LAK with a full core hole on r2SCAN geometries gives an O atom (neighbours Ga at 1.89 Å (which has 4 O), Ga at 1.91 Å (4 O), Ga at 1.98 Å (4 O); 1.68 Å from the defect) at an O vacancy (charge +2; the missing O was bonded to 1 In and 2 Ga; nearest metals Ga at 1.6 Å, Ga at 2.1 Å, In at 2.3 Å, In at 3.3 Å and Zn at 3.6 Å) in amorphous phase of InGaZnO4 (270 K/ps quench) (broadened by 1 eV, energy scale aligned to the experimental peak of ZnO) (remark: not checked against measurements; a learned potential made the glass; includes a lasting rearrangement of the glass) a peak cross-section of the O K-edge absorption (1st of 2 peaks) of 1.25 Mb and a peak cross-section of the O K-edge absorption (2nd of 2 peaks) of 0.46 Mb.
r2SCAN+rVV10 gives the reaction Al-O + CH3OH → Al-OCH3 + H-O of one molecule with one Al-O bond in amorphous-phase LaAlO3 (single site picked for low TS energy, d(Al–O) = 1.72 Å, attacked Al coordination 4 O, leaving O coordination 1 Al + 2 La, angles to the bond at that O = 103°, 143°) (remark: a learned potential made the glass; other bonds change too; rough, as the saddle's unstable mode wasn't resolved; the attacked bond doesn't fully break; a higher saddle may lie on the way) a zero-point correction to the transition-state energy (relative to the free gas and the empty glass) of 0.05 eV.
B2GP-PLYP-D3(BJ)//ωB97X-D3(BJ) gives the gas-phase dissociative ionization e⁻ + CrCp(NH2) → CrCp⁺ + NH2 + 2 e⁻ (remark: not checked against measurements) a thermochemical threshold energy at 0 K of 9.96 eV.
TASK gives interstitial-type H defect near the interface of a monoclinic ZrO2(001) layer on non-crystalline SiO2 (within amorphous SiO2, 0.7 Å off interface 1, attached to 1 O in charge state q = +1, to 1 Si in charge state q = -1) (remark: one site in one model; its depth differs with its charge; the same calculation in HSE06 missed its lab check) a transition level above valence band of monoclinic ZrO2 (+1/-1) of 3.65 eV.